Crystal & Case & Theory & Remark & Shortest Al-O distance from the solute [Å] & Shortest Al-Al distance from the solute [Å] & Shortest Al-Ru distance from the solute [Å] & Voronoi volume of the Al solute [Å³] \\
\hline
Al at the coincidence interface of Ru(0001) with Al-terminated α-Al2O3(0001) & solute at its lowest-energy site, one per 0.76 nm², with Al2O3 strained -1.6% and -1.6% to fit a 3:1 surface-cell match at 30° rotation & r²SCAN & an idealized interface, with no sites tried inside the Al2O3 & 2.05 & 2.60 & 2.63 & 13.4 \\